Computed values

Crystal	Symmetry	Method	Remark	E_form [eV/atom]
MoNW	I-4m2, No. 119	DFT-PBE	doubtful: it includes the strain energy of another functional's geometry	-0.3